Calculated properties

| formula | system | functional | remark | result |
|---|---|---|---|---|
| H at an interstitial site near the interface between (001)-oriented silicon and its SiO2 overlayer in model 2 | 1.9 Å into the Si from interface 2, bonded to 2 Si at charge +1, bonded to 1 Si at charge -1 | r2SCAN meta-GGA | one site in one model; the same calculation in HSE06 missed its lab check | energy of the +1/0 charge transition level above the valence-band maximum of silicon 0.32 eV; energy of the 0/-1 charge transition level above the valence-band maximum of silicon 0.58 eV |
| interstitial H near the interface of Si3N4 on Si(001) | 0.2 Å into the Si from interface 2, bonded to 1 N at charge +1, bonded to 1 Si at charge -1 | r2SCAN meta-GGA | one site in one model; one charge is only metastable; includes a wider rearrangement of the stack; its depth differs with its charge; the same calculation in HSE06 missed its lab check | energy of the +1/-1 charge transition level above the valence-band maximum of silicon 1.33 eV |
| a Si dangling bond (backed by three Si) near the interface of Al2O3 on Si(001) | 0.9 Å into the Si from interface 1, the upper (001) face of Si against Al2O3 | HSE06 hybrid DFT | one site in one model; this method failed its lab check | energy of the +1/0 charge transition level above the valence-band maximum of silicon 0.05 eV; energy of the 0/-1 charge transition level above the valence-band maximum of silicon 0.59 eV |
| near-interface N vacancy in Si4O5N2/Si(001) | 3.7 Å into the amorphous Si4O5N2 from interface 2, at a site bonded to 3 Si | r2SCAN meta-GGA | one site in one model; one charge is only metastable; the defect moves or rebonds away from this site; the same calculation in HSE06 missed its lab check | energy of the +1/0 charge transition level above the valence-band maximum of silicon 1.55 eV; energy of the +1/-1 charge transition level above the valence-band maximum of silicon 1.10 eV |
| an O vacancy near the interface of HfO2 on Si(001) | 0.3 Å into the amorphous HfO2 from interface 1, the upper (001) face of Si against HfO2, at a site bonded to 1 Hf + 2 Si | HISS | one site in one model; a metastable level in HSE06; a lower structure may be missing; the same calculation in HSE06 missed its lab check | energy of the +2/+1 charge transition level above the valence-band maximum of silicon 0.26 eV |
| Si dangling bond (backed by two Si and one O) with P in place of the Si near the interface of La-doped HfO2/SiO2 on Si(001) | 0.4 Å into the Si from interface 4, the lower (001) face of Si against SiO2 | TASK | one site in one model; one charge is only metastable; the same calculation in HSE06 missed its lab check | energy of the 0/-2 charge transition level above the valence-band maximum of silicon 1.54 eV |
| O vacancy near the interface of Hf0.5Zr0.5O2/SiO2 on the (001) surface of Si | 1.8 Å into the amorphous Hf0.5Zr0.5O2 from interface 3, the second interface of SiO2 with Hf0.5Zr0.5O2, at a site bonded to 1 Hf + 1 Si | r2SCAN meta-GGA | one site in one model; one charge is only metastable; not converged with the cell's size; the same calculation in HSE06 missed its lab check | energy of the +1/0 charge transition level above the valence-band maximum of silicon -2.01 eV |
| an O vacancy near the interface of ZrO2/SiO2 on Si(001) | 2.2 Å into the amorphous SiO2 from interface 1, the upper (001) face of Si against SiO2, at a site bonded to 2 Si | HSE06 hybrid DFT | one site in one model; one charge is only metastable; not converged with the cell's size; this method missed its lab check | energy of the +2/+1 charge transition level above the valence-band maximum of silicon -0.83 eV; thermodynamic transition level (+2/+1), energy below the conduction band minimum of Si 1.96 eV; ε(+2/+1) − E_VBM, a-SiO2 2.96 eV; EC − Et (+2/+1, a-SiO2) 4.51 eV; ε(+2/+1) − E_VBM, a-ZrO2 2.26 eV; EC − Et (+2/+1, a-ZrO2) 2.80 eV |
| near-interface N vacancy in Si2N2O/Si(001) | 4.6 Å into the amorphous Si2N2O from interface 2, at a site bonded to 3 Si | r2SCAN meta-GGA | one site in one model; a metastable level in HSE06; the same calculation in HSE06 missed its lab check | energy of the 0/-1 charge transition level above the valence-band maximum of silicon 0.61 eV |